First-principles data

Compound	Space group	System	Functional	Remark	Result
2H-MoS2	P63/mmc, No. 194	W_Mo-V_S, 2H polytype, at the measured lattice, charge 0, atom: Mo with 5 S at 2.37 to 2.39 Å and 1 W at 3.06 Å, 2.4 Å from the defect	r2SCAN	-	ground-state partial charge on molybdenum from Bader analysis 1.08 e; Bader charge difference Δq of Mo (defective minus pristine crystal) -0.16 e
Ni(CH3CH(CH2)NC(CH3)NCH(CH3)CH3) adsorbed on Ni/Si-terminated NiSi(010) (axes b < a < c)	-	-	r2SCAN+rVV10//rev-vdW-DF2	the same calculation in rev-vdW-DF2 missed its lab check	formation energy referenced to solid Ni and gas-phase CH4, NH3 and H2 4.51 eV
P_Si–H complex near the Si(001)/Si2N2O interface	-	3.5 angstroms inside the silicon from interface 1	r2SCAN	one site in one model; one charge is only metastable; includes a wider rearrangement of the stack; an unsure charge correction; the same calculation in HSE06 missed its lab check	ε(+1/0) − E_VBM, Si 1.04 eV
an interstitial N2 molecule in amorphous In-Zn oxide (In:Zn = 1:3)	-	at a site beside a void where it rests at charge 0 as an N2 molecule, with N bonded to In at 2.47 Å, and N bonded to Zn at 2.18 Å, Fermi level at the conduction band minimum, against N2 gas	HSE06	a learned potential made the glass; not checked against measurements; without dispersion; one site in one model; includes a lasting rearrangement of the glass	defect formation energy E^f[X^q] for q = 0 1.88 eV
6-atom bismuth nucleus on the surface of monolayer MoTe2	-	lowest-energy isomer identified, without surface reaction	rev-vdW-DF2	the same calculation in r2SCAN+rVV10 missed its lab check	binding energy per atom relative to isolated adatoms (positive = bound) 1.92 eV; adatom detachment energy (one atom, final state an isolated adatom) 2.31 eV; Eb = (E_slab + n E_atom − E_cluster/slab)/n 2.38 eV; reaction energy for dissociation into adsorbed fragments of 4 and 2 atoms 1.29 eV; reaction energy for dissociation into adsorbed fragments of 3 and 3 atoms 2.22 eV
HF2⁻-induced splitting of Si(SiH3)2(OH)-GeH3 (SiGe model cluster) at its Si–Ge bond under aqueous conditions	-	1 M etchant, 3 more waters treated explicitly, associative channel	PBE0-D3(BJ)/SMD//B3LYP-D4	this method missed its lab check; ωB97M-V's barriers for Ge and SiGe are far above those from measured etch rates	Gibbs free energy barrier at 25 °C (largest rise from the reactants or any preceding minimum) 54.9 kJ mol⁻¹; log10 of the Eyring rate constant per bond (s⁻¹) at 25 °C and 1 M etchant 3.2
(0001) GaN capped with Al2O3	-	Ga atom (bonded to 3 N at 1.88 to 1.89 Å; 2.4 Å from the defect's centre; 1.2 Å into the GaN from the interface at the Ga face (0001) of GaN) at an O vacancy (charge +2; 1.1 Å into the amorphous Al2O3 from the interface at the Ga face (0001) of GaN) in a stack	HSE06	one small model of the interface; the glass has partly ordered; includes a wider rearrangement of the stack	q_IAO(Ga) in the ground state 0.94 e
monoclinic Ga2O3	-	C_O-Ti_Ga, charge 0, spin 1/2, on the Ga site with 6 O at a mean 2.00 Å and the O site with 3 Ga at a mean 1.87 Å, about Cs symmetry, nucleus: Ti with 1 C at 1.91 Å and 5 O at 1.92 to 2.15 Å, part of the defect, 1.91 Å from the atom with the most spin	DD-PBE0 on HSE06 geometries	this charge is never the stable one	spin density integrated over the atom's Voronoi cell 0.123 electrons
adsorbate-free hexagonal La2O3(0001)	-	surface O atom (bonded to N of the adsorbate; 2.7 Å above the adsorbate-free surface's top heavy atom) beside reacted NF3 (split into NO (with O from the slab, on La and O) and 3 × F (on La)), surface coverage 0.83 nm⁻²	PBEsol ΔSCF on r2SCAN+rVV10 geometries	its lab check passed, but had no case like this; other products may be lower; a little less sure, as it converged slowly	O 1s BE (vs. E_vac of the adsorbate-free surface, one-point calibration to experiment) 537.39 eV
a free-standing (100) film of 8 cation layers cut from rock salt (Fm-3m) AlN	-	2×2 cell, with 2 H2O taken up on each face per 32 Å² cell	r2SCAN+rVV10	not checked against measurements; it may have no barrier to the lower form; sensitive to the arrangement of H; only metastable	absolute difference in E_vac between the top and bottom surfaces 0.00 eV; ΔIP vs. bare film (bulk VBM reference, mean of both surfaces) -3.53 eV
alpha-Al2O3	-	Hf_Al-H_i, spin state with total moment 0 μB for defect charge +2 and 1 μB for defect charge +1, metastable form of the defect at charge +2	HSE06	one charge is never the lowest (negative U); the pair isn't bound at some charges	ε(2+/+) − Ev 5.05 eV; Ec − ε(2+/+) 3.07 eV
MgO	Fm-3m	Rh on Mg's site, net spin 1 μB at charge 0 and 2 μB at charge -1	HISS	the carrier changes its orbital on the way; from an extrapolated curve; such barriers missed their lab check, and real ones can be far lower	classical barrier for hole capture at charge state -1 (configuration-coordinate diagram) 1.81 eV